Simulation summary

With r2SCAN + spin-orbit coupling, we obtain for NaAg₅Br₆ (C2/m) a spin splitting of the valence band of 0.00 meV, a VB spin-splitting coefficient α of 0.00 eV Å, a spin splitting of the conduction band of 0.00 meV and a k-linear conduction-band spin-splitting coefficient of 0.00 eV Å.